Computed values

Formula & Space group & Case & lab value & Method & Remark & Result \\
\hline
Ga$_4$SiO$_8$ & C2/m & titanium substitutional on silicon (TiSi) & - & r2SCAN, against HSE06's band edges & - & donor ionisation energy (E$_C$ − E$_D$) 3.83 eV; acceptor transition level relative to the valence band maximum 3.98 eV; deepest defect energy level (above the VBM or below the CBM, whichever is closer) 0.77 eV \\
AgSc6S4 & Cmcm & - & - & r2SCAN & - & formation energy -1.61 eV atom⁻¹ \\
Rh2ZnGe & Fm-3m & - & - & r2SCAN & - & mean atomic volume 13.5 Å³ per atom \\
Ca$_3$AgAl$_3$Ge$_2$ & P$\bar{6}$2m & - & - & r2SCAN+rVV10 & - & mean specific surface energy of the Wulff polyhedron 1.04 J/m2; degree of flatness of the equilibrium particle shape 1.121; degree of elongation of the equilibrium particle shape 1; Wadell sphericity of the Wulff polyhedron 0.96; formation energy ΔE$_f$ for a 5 nm crystallite -0.270 eV atom⁻¹ \\
Mn$_4$Co$_5$Ga (0001) & R$\bar{3}$m & - & - & r2SCAN & - & specific surface energy 2.31 J/m2 \\
CuAl2-type Cr$_2$B & - & - & - & the RPA on the bulk modulus (on r2SCAN's orbitals) & - & B$_0$ (RPA) 279 GPa \\
Pb$_3$SnTe$_4$ & P4/mmm & - & - & r2SCAN+rVV10 & - & formation energy -0.43 eV atom⁻¹ \\
Mn$_2$V$_3$O$_8$ & Pca2$_1$ & - & - & r2SCAN+U & - & net magnetic moment μ 1.00 μ_B/atom \\
SiTeS & P2$_1$/c & antimony substitutional on silicon (SbSi) & - & r2SCAN+rVV10, against HSE06's band edges & - & donor ionisation energy (E$_C$ − E$_D$) 1.86 eV; acceptor transition level relative to the valence band maximum 1.17 eV; deepest defect energy level (above the VBM or below the CBM, whichever is closer) 1.17 eV \\
VMoB$_2$ (111) & Amm2 & - & - & r2SCAN+rVV10 & - & specific surface energy 3.38 J/m2 \\
Ni$_2$PtSi$_4$ & C2/m & - & - & r2SCAN & - & elastic shear modulus 81 GPa; E 211 GPa \\
MnSc$_2$O$_4$ & Fd$\bar{3}$m & - & - & r2SCAN+U & - & ρ 4.01 g/cm^3; formation energy ΔE$_{cp}$ relative to the most competing phases 0 meV/atom \\
AlN & F$\bar{4}$3m & - & - & G0W0 with the Bethe-Salpeter equation (from r2SCAN) & - & lowest direct exciton energy (G0W0+BSE) 6.08 eV; calculated E$_b$ of the optical-gap exciton 0.22 eV \\
Cu2ZnSnSe4 & I-42m & - & density = 5.67 g/cm³ (stannite, 298 K) & r2SCAN+rVV10 & - & ρ 5.72 g/cm^3; formation energy ΔE$_{cp}$ relative to the most competing phases 11 meV/atom; E$_{coh}$ 3.48 eV atom⁻¹; electronic DOS g(E$_F$) 0.00 per eV per atom \\
Hg$_7$Cd$_{24}$PtTe$_{32}$ & Cmm2 & - & - & r2SCAN+rVV10 & - & formation energy -0.40 eV atom⁻¹ \\
IrVO$_5$ & C2/c & - & - & r2SCAN & - & maximum local moment m$_{max}$ 0.29 μB; magnetization 0.00 T; absolute DOS spin polarization at E$_F$ 0.00 %; E(lowest non-FM order) − E(FM) -4 meV per magnetic atom \\
AgCdInS$_3$ (110) & I$\bar{4}$2d & - & - & r2SCAN+rVV10 & - & valence band maximum below the vacuum level 6.12 eV \\
Hf$_{15}$AuC$_8$N$_8$ (010) & P1 & - & - & r2SCAN & - & specific surface energy 1.86 J/m2 \\
Sr & Fm-3m & (111) surface & Sr (fcc, Fm-3m): work function = 2.6 eV & r2SCAN & - & WF 2.69 eV \\
Pb$_6$InTe$_8$ & R$\bar{3}$ & - & - & r2SCAN+rVV10 & - & net magnetic moment μ 0.00 μ_B/atom \\
beta-Ag$_2$MoO$_4$ & - & - & - & r2SCAN+U+rVV10 & - & elastic shear modulus 13 GPa; E 38 GPa \\
AgMgGaTe$_3$ & Cm & - & - & HSE06 & - & calculated E$_g$ (direct) 1.04 eV; bandgap calculated with spin–orbit coupling (SOC) 0.93 eV; ρ 5.06 g/cm^3; formation energy ΔE$_{cp}$ relative to the most competing phases 27 meV/atom \\
ThCu4Al8 & I4/mmm & (101) surface & - & r2SCAN & - & ΔE$_{ads}$ of undissociated H$_2$ at the r²SCAN level -0.17 eV \\
Sc$_6$GeS$_5$ & C2/m & - & - & HSE06 & - & calculated VBM–CBM gap 0.00 eV \\
La$_7$TmNb$_{24}$O$_{72}$ & Cm & - & - & r2SCAN & 4f moments left out & net magnetic moment μ 0.00 μ_B/atom \\
CdSe & P6$_3$mc & - & CdSe (wurtzite, P63mc): hole mass = 0.63 m_e (density-of-states, valence band v1) & r2SCAN+rVV10, averaged at 300 K & - & average hole effective mass 1.13 m_0 \\
ZrW$_2$O$_8$ & P$\bar{3}$m1 & - & - & optB86b-vdW & - & energy of exfoliation 32.8 meV/Å² \\
Sc$_2$V$_2$C$_3$ & C2/m & - & - & r2SCAN+rVV10 & - & elastic shear modulus 131 GPa; E 313 GPa \\
CsRh$_2$P$_2$ & I4/mmm & - & - & r2SCAN & - & K$_0$ 61 GPa \\
BiCu$_2$O$_4$ & I4$_1$/a & - & - & r2SCAN+U & - & formation energy -0.96 eV atom⁻¹ \\
SrAg$_2$Se$_2$ & P$\bar{3}$m1 & - & - & r2SCAN & - & net magnetic moment μ 0.00 μ_B/atom \\
KCo2In9 & P6/mmm & - & - & r2SCAN+rVV10 & - & degree of elongation of the equilibrium particle shape 1; degree of flatness of the equilibrium particle shape 1.1; dominant facet family's share of the equilibrium crystal shape (ECS) area 44 %; mean specific surface energy of the Wulff polyhedron 0.88 J/m2; formation energy ΔE$_f$ for a 5 nm crystallite 0.044 eV atom⁻¹; Wadell sphericity of the Wulff polyhedron 0.97 \\